Computed values

We ran GGA-PBE on B2 NbRu and found that its N(E) within ~0.2 eV of EF is 1.623 states/eV per atom and its avg. Fermi velocity vF is 3.269 10⁵ m/s. When Co2 Ir1 Ni1 Si4 (Pm) is calculated with GGA-PBE, the N(E) within ~0.2 eV of EF is 0.410 states/eV per atom. When Ba2 O6 Pb1 Sn1 (P4/mmm) is calculated with GGA-PBEsol (remark: doubtful), the N(E) within ~0.2 eV of EF is 0.092 states/eV per atom. We ran LDA (VWN) on VWCrN3 (P3m1) and found that its N(E) within ~0.2 eV of EF is 0.633 states/eV per atom. We ran LAK on hcp Ir (P63/mmc) (+1% biaxial strain in the (0001) plane) and found that its N(E) within ~0.2 eV of EF is 1.239 states/eV per atom and its average of the two in-plane principal stresses (tension taken as positive) is 5.519 GPa. When Ba2ZrTiSe6 (P-3m1) is calculated with GGA-PBE, the N(E) within ~0.2 eV of EF is 0.301 states/eV per atom. We ran r2SCAN meta-GGA on tetragonal CaSi₂ and found that its N(E) within ~0.2 eV of EF is 0.247 states/eV per atom and its relative energy E_rel (reference: R3̄m structure) is 27.80 meV/atom. When Au1 Cd1 (P6₃/mmc) is calculated with DFT-LDA, the N(E) within ~0.2 eV of EF is 0.268 states/eV per atom and the avg. Fermi velocity vF is 11.16 10⁵ m/s.